First-principles data

crystal, symmetry, method, result, experiment
BiCuInSe4, Imma, r2SCAN+rVV10, E_f -0.38 eV/atom, -
Bi2Ni2O5, I4/mmm, r2SCAN+U+rVV10, net magnetic moment μ 0.00 μ_B/atom, -
SrReO3, Pnma, DFT-r2SCAN, bulk modulus K 199 GPa, -
Mn2FeMoO6, P1, r2SCAN+U, net magnetic moment μ 0.60 μ_B/atom, -
YMn2Co, Cmcm, DFT-r2SCAN, calculated density 6.06 g/cm³; ΔE vs. competing phases 120 meV per atom; cohesive energy 3.88 eV/atom; total DOS at the Fermi energy 0.57 per eV per atom, -
Tl2RaGeTe4, P21/c, DFT-r2SCAN, E_f -0.70 eV/atom, -
Ca2Sn, P-62m, DFT-r2SCAN, calculated density 3.40 g/cm³; ΔE vs. competing phases 30 meV per atom; cohesive energy 3.21 eV/atom, "Ca2Sn (Pnma): density 3.47 g/cm³ (single crystal, 273 K)"
Fe2AlVO6, P1, r2SCAN+U, elastic shear modulus 83 GPa; Young's modulus of elasticity 218 GPa, -
Nb6Fe7Al16, Fm-3m, DFT-r2SCAN, calculated density 5.49 g/cm³; ΔE vs. competing phases 77 meV per atom; cohesive energy 4.75 eV/atom; total DOS at the Fermi energy 0.42 per eV per atom, -
Na2IrSiO6, P21/c, DFT-HSE06, highest magnetic moment on any atom 1.10 Bohr magnetons; magnetisation μ0M 0.00 T; magnetic energy difference ΔE = E_other − EFM (lowest-energy other order) -97 meV per magnetic atom, -
NiSn2O5, Pm, r2SCAN+U+rVV10, E_f -1.70 eV/atom, -
Cu3Nb2N3S, P21, r2SCAN+rVV10, calculated density 7.03 g/cm³; ΔE vs. competing phases 92 meV per atom; cohesive energy 5.48 eV/atom; total DOS at the Fermi energy 0.25 per eV per atom, -